Calculated properties

UPt2Si2 (P4/nmm) / MACE-MPA-0 (machine-learned potential) / formation energy from the elements: -0.77 eV atom⁻¹
WSnS₄ (Cm, monoclinic) / DFT-LDA (remark: doubtful: it includes the strain energy of another functional's geometry) / formation energy from the elements: -0.46 eV atom⁻¹
Sc₃CuPt (P2/m, monoclinic) / SCAN (remark: doubtful: it includes the strain energy of another functional's geometry) / formation energy from the elements: -0.75 eV atom⁻¹
Mn2Se3 (P21/m) / MACE-MPA-0 (machine-learned potential) / formation energy from the elements: -0.49 eV atom⁻¹